Simulation summary

Within r2SCAN+rVV10, AgRbPo (Pnma, #62) is found to have a computed energy gap of 0.15 eV.
Fe2(OH)2F4·3H2O (C2, #5) was studied in r2SCAN+U+rVV10, where its computed energy gap equals 2.93 eV.